methylated amorphous SiO2 (a model of SiOCH), with 2.8 Si-CH3 and 1.4 OH per nm², reaction Ru(cymene)(chd) → Ru(cymene)* + chd (Ru(cymene)(chd) = (1,3-cyclohexadiene)(p-cymene)ruthenium), 1.45 nm² cell, gas at 10 Pa
functional: transition-state theory on HSE06-D3(BJ)//r2SCAN+rVV10
remark: r2SCAN+rVV10 missed its lab check on sticking probabilities; a higher saddle may lie on the way; a lower path may exist; an upper limit; one patch of a glass that a learned potential made; the slab may have a lower form; with estimated vibrations
log10 of the net turnover frequency in s⁻¹ at 150 °C, neglecting competing reactions: -36.8
log10 of the net turnover frequency in s⁻¹ at 250 °C, neglecting competing reactions: -30.4
log10 of the net turnover frequency in s⁻¹ at 350 °C, neglecting competing reactions: -26.0
log10 of the net turnover frequency in s⁻¹ at 450 °C, neglecting competing reactions: -22.8